Within HISS, RuO2 (space group P42/mnm) (+2% biaxial strain in the (110) plane) is found to have a DOS within ~0.2 eV of EF of 0.107 states/eV per atom.